We ran RPBE//rev-vdW-DF2 on the reaction AlO* → Al* + O* on Mo(110) (remark: the saddle has no imaginary mode on a rigid slab) and found that its E_a from the adsorbed reactant is 0.15 eV. When the Mo(i) defect in GaAs (N_defect = 1E+20 cm-3, zero defect charge) is calculated with HSE06 (partly with r2SCAN force constants) + T-matrix and Boltzmann transport (remark: the same calculation in r2SCAN missed its lab check; from a small supercell, whose images affect the defect strongly), the mean phonon-defect scattering rate τ⁻¹ at 0.5 THz from the force-constant perturbation V_K alone is 0.026 ns⁻¹, the mean phonon-defect scattering rate τ⁻¹ at 1 THz from the force-constant perturbation V_K alone is 0.59 ns⁻¹, the mean phonon-defect scattering rate τ⁻¹ at 1.5 THz from the force-constant perturbation V_K alone is 8.9 ns⁻¹, the mean phonon-defect scattering rate τ⁻¹ at 2 THz from the force-constant perturbation V_K alone is 110 ns⁻¹, the mean phonon-defect scattering rate τ⁻¹ at 3 THz from the force-constant perturbation V_K alone is 100 ns⁻¹ and the mean phonon-defect scattering rate τ⁻¹ at 4 THz from the force-constant perturbation V_K alone is 52 ns⁻¹. We ran transition-state theory on rev-vdW-DF2//r2SCAN+rVV10 on the reaction MoO2Cl2 → MoCl* + O* + O* + Cl* (in which further bonds part too) on bare W(110) (1.13 nm² cell, gas at 10 Pa) (remark: this method missed its lab check on sticking probabilities; a higher saddle may lie on the way; a lower path may exist; other bonds change too; the adsorbed molecule has a nearly broken bond; with estimated vibrations) and found that its log10 of the net rate per site in s⁻¹ at 150 °C, ignoring competing reactions is 4.3, its log10 of the net rate per site in s⁻¹ at 250 °C, ignoring competing reactions is 4.2, its log10 of the net rate per site in s⁻¹ at 350 °C, ignoring competing reactions is 4.2 and its log10 of the net rate per site in s⁻¹ at 450 °C, ignoring competing reactions is 4.1. When the Ge(Si)-F(O) complex in α-quartz SiO2 (charge state -1) is calculated with r²SCAN, the Bader partial charge q on one oxygen atom lying 4.1 Å from the defect center is -1.63 e and the Bader partial charge q on one silicon atom lying 4.1 Å from the defect center is 3.25 e. We ran r2SCAN+rVV10 on monoclinic (P21/c) Hf0.5Zr0.5O2 with Mn on 3.12% of the cation sites and compensating vacancies on 1.56% of the O sites (stress-free, one quasi-random Zr16Hf15MnO63 cell) and found that its effective coordination of Mn atoms is 5.7, its average bond length of Mn is 2.167 Å, its effective coordination of Hf atoms is 6.7, its average bond length of Hf is 2.124 Å, its effective coordination of Zr atoms is 6.6 and its average bond length of Zr is 2.137 Å. We ran transition-state theory on rev-vdW-DF2//r2SCAN+rVV10 on the reaction CH3* + H* → CH4(g) (recombinative desorption) at the two atoms of one dimer (Ge-CH3 and Ge-H) on otherwise uncovered silicon (001) surface with 2×1 periodicity (periodic surface cell, 2.36 nm²) (remark: r2SCAN+rVV10 missed its lab check on barriers; a higher saddle may lie on the way; other bonds change too; the surface rearranged as it relaxed) and found that its log10[k(400 °C)/s⁻¹] is -0.9, its log10[k(600 °C)/s⁻¹] is 2.4, its log10[k(800 °C)/s⁻¹] is 4.5 and its log10[k(1000 °C)/s⁻¹] is 6.0. When the aqueous half-reaction [Cu(C3H6NO2)(H2O)3]⁺ + e⁻ ⇌ [Cu(C3H6NO2)(H2O)] + 2 H2O (ligand, in any protonation state: L-alaninate) is calculated with PBE0-D3(BJ)/SMD//B3LYP-D4 with 12 explicit outer waters (remark: the method's mean absolute error on like measurements is 0.19 V), the standard electrode potential vs SHE is 0.12 V. When the gas-phase reaction GaMe2(NEtMe) → GaMe2(NHMe) + C2H4 is calculated with transition-state theory on CCSD(T)//PBE0-D3(BJ) (remark: not checked against measurements), the base-10 logarithm of the high-pressure limiting rate constant (in s⁻¹) at 200 °C is -18.4, the base-10 logarithm of the high-pressure limiting rate constant (in s⁻¹) at 300 °C is -12.8 and the base-10 logarithm of the high-pressure limiting rate constant (in s⁻¹) at 400 °C is -8.9. When a supported Pd_3 cluster on bare GaN(10-10) (minimum-energy configuration found, non-reacted with the surface) is calculated with r2SCAN+rVV10 (remark: this method missed its lab check), the binding energy per atom relative to isolated adatoms (positive = bound) is 0.34 eV, the dissociation energy for loss of one atom as an isolated adatom is 0.64 eV and the E_bind per atom, free-atom reference (positive = stable) is 3.29 eV. When H interstitial in an amorphous In-Zn mixed oxide (In:Zn = 1:5 by moles of metal) (mean over 3 sampled sites with 3 Zn nearby) is calculated with HSE06 (remark: a learned potential made the glass; not checked against measurements; a larger cell would probably lower r2SCAN's barrier at most sites), the easiest single-hop barrier for conversion of metal-bound hydrogen to hydroxyl, charge state -1 is 1.14 eV. We ran transition-state theory on RPBE with PBEsol's prefactor on a single Cu adatom on Cu(100) with Ru in a quarter of its top layer (remark: not checked against measurements; the slab's magnetism may be an artefact; the added element's arrangement is assumed; the prefactor is assumed, and may be tenfold off) and found that its adatom-surface atom exchange rate per path at 25 °C is 26 s⁻¹, its adatom-surface atom exchange rate per path at 100 °C is 4400 s⁻¹, its adatom-surface atom exchange rate per path at 250 °C is 1.6e+06 s⁻¹ and its adatom-surface atom exchange rate per path at 400 °C is 4.1e+07 s⁻¹. We ran optB88-vdW//rev-vdW-DF2 on dissociation of adsorbed Rh(cyclo[CH2CHCHCHCHCH]) into Rh* and cyclo[CH2CHCHCHCHCH]* on Rh(211) (remark: this method puts whole depositions too far uphill) and found that its reaction energy with each species adsorbed separately is 0.05 eV. We ran TASK on r2SCAN geometries on selenium-doped InAs (F-43m) with a dopant concentration of 5.6×10²⁰ atoms/cm³ (3.12% of the arsenic replaced) (periodic dopant array, charge state q = 0, cell fixed to the undoped r2SCAN+rVV10 lattice, no SOC) (remark: not checked against measurements; the sampled k-points may miss some valleys) and found that its electron Fermi energy (E_F − E_c) with the donors replaced by host atoms and their electrons compensated by jellium is 1.258 eV. When the hop of a host Al atom into an adjacent Al vacancy in Al3Ir (space group P63/mmc) (2b → 4f atomic jump on the aluminum sublattice, length 2.8 Å, vector (0.67, 0.33, -0.17) in units of the cell vectors) is calculated with PBEsol + a wind-force scattering model (remark: the same calculation in r2SCAN missed its lab check; the lattice has imaginary phonons in one or more functionals; its sign is often wrong in transition metals; the jump passes through an intermediate minimum), the electron-wind coefficient K = Z*_wind ρ for current along the jump (negative for a push along the electron flow) is -42 μΩ·cm. When oxygen vacancy (V_O) close to the interface between amorphous HfO2 and amorphous SiO2 (in the amorphous HfO2, 0.3 Å away from interface 1) is calculated with HISS (remark: one site in one model; a metastable level in HSE06; the same calculation in HSE06 missed its lab check), the E(+1/0) − E_V, with E_V of amorphous HfO2 is 2.93 eV. When an O atom (bonded to 1 In, 1 Ga and 1 Zn; 3.47 Å from the defect) at an O vacancy holding one H (charge +1; as H on metal; the missing O was bonded to 2 In and 1 Ga; nearest metals In at 2.0 Å, In at 2.1 Å, Ga at 3.0 Å, In at 3.3 Å and Zn at 3.3 Å) in a-InGaZnO (In:Ga:Zn = 1:2:1) is calculated with LAK on r2SCAN geometries (remark: such values missed their lab check; a learned potential made the glass), the C_Q(¹⁷O) is 4.89 MHz.